Computed values

rigid-ion Morse (force field) run on GeSi3O8 in Cmmm, -1.5% biaxial strain in the (010) plane finished: strain energy = 8.517 meV atom⁻¹, mean in-plane stress σ∥ (positive = tensile) = -10.86 GPa
r²SCAN+rVV10 run on MnFeCo3Pd3 in Pmmm, orthorhombic finished: total magnetic moment per atom = 1.63 μ_B/atom
hybrid DFT (HSE06) run on ZrHfO4 in P-4m2, tetragonal, lattice parameters set to ZrTiO4 values finished: calculated minimum vertical band gap = 6.192 eV
DFT (PBEsol) run on Zn2SSe in R3m, rhombohedral finished: calculated minimum vertical band gap = 1.423 eV
WC run on La3Sn in Pm-3m, cubic finished: calculated E_gap = 0.00 eV
PW91 run on CdF2, sheet, +1% biaxial strain in its plane finished: strain energy = 1.563 meV atom⁻¹, average in-plane stress (tensile positive) = 0.648 N/m
LDA+U run on BaTiV2O8 in I-4m2, at 1.5 GPa finished: calculated E_gap = 1.79 eV
PBE+U run on Sr3Cr2O5F2 in I4/mmm, tetragonal finished: enthalpy of formation = -3.06 eV/atom
DFT (PBE) run on rock-salt lutetium monotelluride finished: average DOS within approximately ±0.2 eV of the Fermi level = 0.578 states/eV per atom, mean Fermi velocity ⟨vF⟩ = 7.937 10⁵ m/s
DFT (PBE) run on Cs2TaNbO6 in Pmm2, orthorhombic, biaxially strained by -2.4% in the (001) plane (remark: doubtful) finished: average electron effective mass = 0.54 mₑ
DFT (PBEsol) run on L12 TiPd3 finished: mean Fermi velocity ⟨vF⟩ = 2.535 10⁵ m/s, direction-averaged Drude plasma frequency = 2.623 eV, ρ × λ (directional average) = 31.73 10⁻¹⁶ Ω m²
DFT (PBE) run on InH2F in P4/mmm, tetragonal finished: enthalpy of formation = -0.67 eV/atom
DFT (r2SCAN) run on LaYLu2O6 in Pm finished: volume = 13.9 Å^3/atom
DFT (PBE) run on PrCo9Ge2 in I4_1/amd, tetragonal finished: enthalpy of formation = -0.13 eV/atom
DFT (PBEsol) run on Li3Pt in Fm-3m, cubic finished: lowest optical phonon frequency at Γ (imaginary shown as negative) = 202.9 cm^-1
DFT (PBEsol) run on rutile stannic oxide in P4_2/mnm, tetragonal, 5 GPa finished: lowest optical phonon frequency at Γ (imaginary shown as negative) = 78.68 cm^-1
LDA (VWN) run on Ti3V2Ge3 in P6_3/mcm, hexagonal, uniaxially strained by +0.8% along [0001] finished: calculated E_gap = 0.00 eV
DFT (PBE) run on Y2Sc3Al2InN8 in Pmm2, orthorhombic finished: volume = 11.9 Å^3/atom
WC run on Ba2CoS2Br2 in I4/mmm, no spin (remark: doubtful: it includes the strain energy of another functional's geometry) finished: energy relative to the ferromagnetically initialized state = 199.7 meV per Co atom
DFT (PBE) run on NbSiC2 in P3m1, trigonal finished: average DOS within approximately ±0.2 eV of the Fermi level = 0.374 states/eV per atom
vdW-DF-cx run on NbSbBr in P3m1, trigonal, biaxially strained by -1% in the (0001) plane finished: volume = 23.5 Å^3/atom
GW (G₀W₀@PBEsol) run on lithium scandate in I4_1/amd, tetragonal finished: calculated minimum vertical band gap = 6.288 eV
PET-OMAD-S (machine-learned potential) run on tungsten trisulphide in Pm-3m, cubic finished: B0 = 101 GPa
rigid-ion Morse (force field) run on MgZnO2 in P3m1, trigonal, biaxially strained by -3% in the (0001) plane finished: volume = 11.6 Å^3/atom
DFT (PBE) run on AlCl3, sheet finished: lowest optical phonon frequency at Γ (imaginary shown as negative) = 105.9 cm^-1
hybrid DFT (HSE06) run on ZrTiS2Se2 in P3m1, -1% biaxial strain in the (0001) plane (remark: doubtful: the step to a band edge, which was taken from another method's bands, may not hold here) finished: calculated minimum vertical band gap = 0.755 eV
hybrid DFT (HSE06) run on Rb4GaVF12 in P-3m1, trigonal, uniaxially strained by -1.5% along [0001] finished: calculated E_gap = 2.75 eV
DFT (r2SCAN) run on WSnTe4 in P3m1, trigonal finished: average DOS within approximately ±0.2 eV of the Fermi level = 0.642 states/eV per atom
rigid-ion Morse (force field) run on Zr4GeO10 in Immm, orthorhombic (remark: without LO-TO splitting) finished: highest Γ-point phonon frequency = 912 cm^-1
PBE0 run on ScBi2FeO6 in R3, rhombohedral, biaxially strained by +2% in the (0001) plane finished: calculated E_gap = 4.10 eV
DFT-LDA run on In2TeSe in P4/mmm finished: volume = 25.0 Å^3/atom
DFT (r2SCAN) run on PbSrSn2O6 in P-6m2 finished: enthalpy of formation = -1.72 eV/atom